Simulation summary

ordered Ge2.5Si0.5N4 (R-3m, #166), neutral N vacancy (V_{N}) (next to 4 Ge), 28-atom cell / DFT-PBE / theoretical widest gap near the Fermi level 0.536 eV / theoretical gap between filled and empty levels 0.000 eV